SevenNet-l3i5 (machine-learned potential) gives a (010)-oriented Mo4Ta surface (Fmmm, #69) (film thickness 6.7 Å) a specific surface energy of 2.3 J m-2.
MEAM (force field) predicts that a (110)-oriented AlCoNi surface (F-43m, #216) (film thickness 7.8 Å) has a specific surface energy of 1.0 J m-2.
optB86b-vdW gives the (001) surface of Ni3Ga2Sn2 (C2/m) (14.7 Å film) (remark: doubtful: it includes the strain energy of another functional's geometry) a specific surface energy of 1.0 J m-2.
PET-MAD-S 1.6 (machine-learned potential) gives a (100)-oriented ZnHg2SeTe2 surface (Imm2, #44) (film thickness 4.4 Å) a specific surface energy of 0.2 J m-2.
PET-OMat-S (machine-learned potential) predicts that the (100) surface of HfNbNO3 (P21) (5.0 Å film) has a specific surface energy of 1.0 J m-2.
r²SCAN predicts that a (001)-oriented rock-salt magnesium sulfide surface (film thickness 7.8 Å) (remark: doubtful: it includes the strain energy of another functional's geometry) has a specific surface energy of 0.5 J m-2.
PET-MAD-S 1.6 (machine-learned potential) predicts that a (001)-oriented scheelite-type ZnCaF4 surface (film thickness 5.5 Å) has a specific surface energy of 0.6 J m-2.
PW91 gives a (110)-oriented Ru2NbTi surface (P4/mmm, #123) (film thickness 8.6 Å) (remark: doubtful: it includes the strain energy of another functional's geometry) a specific surface energy of 2.1 J m-2.
GGA-PBEsol predicts that a (100)-oriented rutile magnesium fluoride surface (P42/mnm, #136) (film thickness 9.3 Å) has a specific surface energy of 0.8 J m-2.
GGA-PBEsol predicts that a (001)-oriented FeB-type titanium monosilicide surface (Pnma, #62) (film thickness 5.0 Å) has a specific surface energy of 2.6 J m-2.
LDA (VWN) gives a (110)-oriented antifluorite lithium sulfide surface (film thickness 8.1 Å) (remark: doubtful: it includes the strain energy of another functional's geometry) a specific surface energy of 0.6 J m-2.
PET-OMat-S (machine-learned potential) predicts that a (10-10)-oriented surface of Ni2Ge (dinickel germanide) (P63/mmc, #194) (film thickness 3.5 Å) has a specific surface energy of 1.5 J m-2.
PW91 predicts that a (111)-oriented surface of PbF2 (lead(II) fluoride) (Fm-3m, #225) (film thickness 6.9 Å) (remark: doubtful: it includes the strain energy of another functional's geometry) has a specific surface energy of 0.2 J m-2.
r²SCAN predicts that a (010)-oriented Al2Ti surface (Cmmm, #65) (film thickness 12.1 Å) (remark: doubtful: it includes the strain energy of another functional's geometry) has a specific surface energy of 1.7 J m-2.
WC gives a (11-20)-oriented AgAu surface (R-3m, #166) (film thickness 8.8 Å) (remark: doubtful: it includes the strain energy of another functional's geometry) a specific surface energy of 1.2 J m-2.
vdW-DF-cx gives a (100)-oriented NbTaMgO6 surface (P-421m, #113) (film thickness 9.5 Å) (remark: doubtful: it includes the strain energy of another functional's geometry) a specific surface energy of 1.3 J m-2.
RPBE gives the (11-20) surface of SrCaBr4 (R-3m) (7.8 Å film) (remark: doubtful: it includes the strain energy of another functional's geometry) a specific surface energy of 0.1 J m-2.
PET-OMAD-S (machine-learned potential) gives a (110)-oriented Al2PtIr surface (P4/mmm, #123) (film thickness 8.2 Å) a specific surface energy of 1.9 J m-2.
r²SCAN gives a (110)-oriented AlNiMnSi surface (F-43m, #216) (film thickness 4.0 Å) (remark: doubtful: it includes the strain energy of another functional's geometry) a specific surface energy of 1.0 J m-2.
PET-OMAD-S (machine-learned potential) gives a (11-20)-oriented ordered Ge2.5Si0.5C surface (P3m1, #156) (film thickness 7.2 Å) a specific surface energy of 0.8 J m-2.
vdW-DF-C09 gives the (001) surface of RuO2 (P42/mnm) (7.7 Å film) (remark: doubtful: it includes the strain energy of another functional's geometry) a specific surface energy of 2.3 J m-2.
EAM (force field) predicts that a (11-20)-oriented Ti2Zr surface (P-6m2, #187) (film thickness 11.7 Å) has a specific surface energy of 1.3 J m-2.
DFT-LDA gives a (110)-oriented MoSi2-type AlAu2 surface (film thickness 11.7 Å) a specific surface energy of 1.0 J m-2.
GGA-PBE gives a (10-10)-oriented TiHf2C3 surface (P-3m1, #164) (film thickness 8.3 Å) (remark: doubtful: it includes the strain energy of another functional's geometry) a specific surface energy of 3.9 J m-2.
rigid-ion Morse (force field) predicts that a (001)-oriented ordered Ge0.5Si0.5O2 surface (P21/c, #14) (film thickness 9.4 Å) has a specific surface energy of 2.1 J m-2.
vdW-DF-cx gives a (001)-oriented surface of cassiterite (tin dioxide) (film thickness 4.8 Å) a specific surface energy of 2.2 J m-2.
GGA-PBE gives a (11-20)-oriented ordered Mg0.5Cd0.5Se surface (R-3m, #166) (film thickness 3.9 Å) (remark: doubtful: it includes the strain energy of another functional's geometry) a specific surface energy of 0.4 J m-2.
r²SCAN predicts that the (001) surface of Sr2CuO3 (Immm) (6.3 Å film) has a specific surface energy of 0.7 J m-2.
EAM (force field) predicts that the (11-20) surface of hcp Ru (P63/mmc) (9.5 Å film) has a specific surface energy of 3.2 J m-2.
SevenNet-0 (machine-learned potential) predicts that a (110)-oriented theta-aluminum oxide surface (film thickness 5.7 Å) has a specific surface energy of 1.4 J m-2. When Al2O3 (phase not stated) is measured, the mean surface energy is 0.9 J/m².
EAM (force field) gives a (11-20)-oriented Cu2Co surface (P-3m1, #164) (film thickness 5.0 Å) a specific surface energy of 1.9 J m-2.
DFT-LDA predicts that a (0001)-oriented Pd2Rh surface (P-3m1, #164) (film thickness 13.5 Å) (remark: doubtful: it includes the strain energy of another functional's geometry) has a specific surface energy of 1.9 J m-2.